| formula | symmetry | theory | remark | energy of mixing from BaTiO3 and BaZrO3 in the R3m structure [meV/atom] |
|---|---|---|---|---|
| Ba2ZrTiO6 | Fm-3m | MACE-MPA-0 (machine-learned potential) | doubtful: the cell and its end members may not have kept one structure | 4.323 |